First-principles data

[rev-vdW-DF2] α-cristobalite SiO2(101) surface with 4.9 single silanol groups per nm², band of the antisymmetric C-H stretch of CH3 bonded to C (one mode per cell) at the reacting site after the step Hf-O-H* + ZnEt2 → Hf-O-ZnEt* + C2H6 (earlier: HfCl4 binds at O-H and loses Cl as HCl, then H2O replaces the grafted group's Cl with OH, releasing HCl (three times)), 1.6 nm² per periodic cell (remark: not checked against measurements; the product may have lower forms): IR intensity per cell from the dynamic dipole normal to the surface = 12 km/mol